Simulation summary

We ran PBEsol on ordered Cu2CdGeSe0.5S0.5Te3 (No. 8) ((001)-plane biaxial strain: -1.5%) and found that its longest distance from Se to its first shell of neighbours is 2.643 Å and its strain normal to the (001) plane is 1.385 %.

We ran r2SCAN+D3(BJ) on HfS<sub>4</sub>Se<sub>4</sub>Ti<sub>2</sub>Zr (C2/m) (at 2 GPa) and found that its longest distance from Se to its first shell of neighbours is 2.645 Å and its change in volume is -5.051 %.